ωB97X-D3(BJ) gives the transition state of the gas-phase protolysis Ir(acac)(CO)2 + (CH3)2NNH2 → Ir(CH3N(CH3)NH)(CO)2 + Hacac (singlet path; Hacac: acetylacetone (enol), acac: acetylacetonate) a forming H–O bond length of 0.99 Å and a Mayer bond order between the bond-forming H and O atoms of 0.88.

r2SCAN+rVV10 on rev-vdW-DF2 geometries gives an ordered monolayer of the thiol C4H10S (R-SH → RS* + ½ H2, R = butyl) on clean NiAl(110) surface (remark: not checked against measurements; a small difference, which magnifies errors) an incremental reaction energy per added molecule (3.46 → 4.33 nm⁻², negative if exothermic) of -1.5 eV.

ωB97M-V/C-PCM//B3LYP-D4 predicts that the aqueous oxidation of the Si-C bond of Si(OSiH3)2(OH)-CH3 (a cluster model of a low-k organosilicate) by H2O2 with F⁻ (3 further explicit waters, etchant at 1 mol/L, its parts already together, multistep oxidation) (remark: this method missed its lab check; probably too high, as this functional overestimates saddles with a long O-O bond) has a ΔG of TS2 relative to the separated reactants (C–O formation, Si–C and O–O cleavage, H transfer, 25 °C) of 160.1 kJ mol⁻¹.

rev-vdW-DF2//r2SCAN+rVV10 predicts that the reaction La(acnac)3* → La vacancy + La(acnac)3(g) (acnac = 4-iminopent-2-en-2-olate) at a top La atom (originally bonded to 8 Cl) on (10-10) LaCl3 (lateral cell area of 1.96 nm²) (remark: not checked against measurements; a state may be metastable) has an etch product desorption energy of 4.07 eV.

PBEsol gives migration of the complex of substitutional Ru and a vacancy on Al sites along the Σ3 (112) symmetric tilt grain boundary about [1-10] in CsCl-structured IrAl (remark: not checked against measurements; the defect's lowest form includes an antisite, and might come apart; a path might leave an antisite behind; not relaxed in its magnetic state; may depend on the cell's width) a [11-1] migration barrier of 3.58 eV, a minimum migration barrier over directions, relative to the bulk value of -1.37 eV and a migration barrier in the easiest direction minus the bulk's, plus the segregation energy of -1.92 eV.

rev-vdW-DF2 on r2SCAN+rVV10 geometries predicts that the reaction Si-C + HBr → Si-Br + H-C of one molecule with one Si-C bond in carbon-bridged OSG (SiCOH) with bridging CH2:O = 1:3 (model Si32C16O48H32) (scission of one 1.87 Å bond chosen for its low-lying transition state, with 2 O and 2 C around the attacked silicon and 2 H and 2 Si around the leaving carbon, whose other bonds lie 108°, 108° and 120° from it) (remark: not checked against measurements; the glass is a bond-switching model) has an encounter complex energy relative to the infinitely separated molecule and glass of -0.11 eV.

r2SCAN molecular dynamics predicts that one impact of a neutral 50 eV Ar atom on monolayer of MoS2 (incident at 75° from the normal, on a line that passes 1.18 Å from S at the top and 0.63 Å from S at the top, slab at 0 K, depths below the host's highest atom, negative above it) (remark: one trajectory, not a mean) has an E_kin of the projectile at 122 fs of 45.22 eV.

optB88-vdW//rev-vdW-DF2 predicts that the reaction CHC(CF3)O* + O* → CC(CF3)O* + OH* on Rh(100) (remark: the same calculation in rev-vdW-DF2 missed its lab check) has a reaction barrier referenced to the separately adsorbed reactants of 0.90 eV.

rev-vdW-DF2//r2SCAN+rVV10 predicts that the reaction Zn(SMe2)* + SMe2(g) → Zn(SMe2)2* at a top Zn atom (originally bonded to 4 Cl) on (100) crystal face of the δ form of ZnCl2 (lateral cell area of 1.82 nm²) (remark: not checked against measurements; a state may be metastable) has a reaction energy of ligand uptake of -0.27 eV.

r2SCAN predicts that an In atom (bonded to 5 O; 3.17 Å from the defect) at interstitial H (charge -1; as a hydroxyl; nearest metals Zn at 2.6 Å, In at 2.9 Å, In at 2.9 Å, Ga at 3.0 Å and In at 3.1 Å) in amorphous In-Ga-Zn oxide (In:Ga:Zn = 3:1:1) (remark: such values missed their lab check, which had only other elements; a learned potential made the glass; it may ionize in a larger cell; metals trap two of the electrons, and in HSE06 such forms are almost never as stable as charge +1) has a quadrupole coupling constant C_Q of ¹¹⁵In of -239 MHz and an EFG asymmetry parameter η of 0.23.

r2SCAN predicts that an O atom (bonded to 2 Ga and 2 Zn; to 2 Ga and 1 Zn without the defect; 2.25 Å from the defect) at an O vacancy holding two H (charge 0; as two H on metals; the missing O was bonded to 1 Ga and 3 Zn; nearest metals Zn at 1.6 Å, Ga at 2.0 Å, Zn at 2.2 Å, Zn at 2.3 Å and Ga at 3.3 Å) in amorphous Ga-Zn mixed oxide with a molar Ga-to-Zn ratio of 1:5 (remark: not checked against measurements; a learned potential made the glass; with the core hole its sign may differ) has an initial-state contribution to the O 1s binding energy shift from the average over O atoms in the defect-free film of 0.21 eV and an initial-state ΔBE(O 1s) vs. the same atom without the defect of 0.30 eV.

r2SCAN ΔSCF on HSE06 geometries predicts that a Si atom (bonded to 3 O at 1.60 to 1.62 Å and 1 Si at 2.34 Å; bonded to the added O; 1.4 Å into the amorphous SiO2 from the interface) at a Si dangling bond (backed by two O and one Si) with added O (charge -1; 1.8 Å into the amorphous SiO2 from the interface) in a stack of SiO2/Si(110) (remark: atoms' shifts narrowly missed their lab check; one small model of the interface; the frozen core made Si's shifts 12% too large in test molecules) has a Si 2p core-level shift (CLS) referenced to the same atom in the defect-free cell of 0.33 eV.

HSE06-D3(BJ)//r2SCAN+rVV10 with a CCSD(T) cluster correction gives the reaction O-SiF3* + H2O → O-SiF2(OH)* + HF (co-reactant's ligand exchange; following O-H* + SiF4 → O-SiF3* + HF; the grafted Si is bonded to one O of the surface) on α-cristobalite SiO2(101) with 4.9 single silanols per nm² (1.63 nm² cell) (remark: r2SCAN+rVV10 missed its lab check on barriers; a higher saddle may lie on the way) an E_a (from the adsorbed state) of 1.11 eV, a barrier height measured from the separated reactants of 0.37 eV, a reverse activation energy relative to the adsorbed products of 0.83 eV and an overall E_a (max. rise from any state to a later state, incl. desorption) of 1.11 eV.

PBEsol gives the complex formed by Al on a lattice site and the vacancy in face-centered cubic silver (lowest-energy state along the hop path) (remark: a rival form or path lies close; this method missed its lab check) a lowest principal value of the force dipole tensor (positive when it dilates the crystal) of -5.9 eV, a middle principal value of the elastic dipole tensor P_ij (positive = expands the crystal) of -5.3 eV and a largest eigenvalue of the defect force-dipole tensor (positive when the defect expands the lattice) of -5.3 eV.

HSEsol predicts that Y on Hf's site next to interstitial H in HfSiO4 [I41/amd] (in its lowest form at each charge) (remark: the supercell may bias an open shell's anisotropy; not checked against measurements) has a lowest principal value of the defect elastic dipole, q = +1, Fermi energy at the valence-band maximum (expansion positive) of 11.4 eV, a middle eigenvalue of the elastic dipole tensor, charge state +1, E_F at the valence band maximum (positive for lattice expansion) of 16.2 eV and a maximum eigenvalue of the elastic dipole tensor P_ij for q = +1 and E_F = E_VBM (positive = expansive) of 17.7 eV.

HSE06 ΔSCF on r2SCAN+rVV10 geometries predicts that an F atom (bonded to Si, and to Ga of the surface; F-Si 1.92 Å, F-surface Ga 1.92 Å) of intact adsorbed SiF4 on bare GaN(10-10) (coverage 1.01 per nm²) (remark: its lab check passed, but had no case like this; partly dissociated, with a bond stretched by over 18%) has a binding energy E_b of the fluorine 1s level with respect to the vacuum level of the surface without adsorbates (calibrated to one measured line) of 690.50 eV.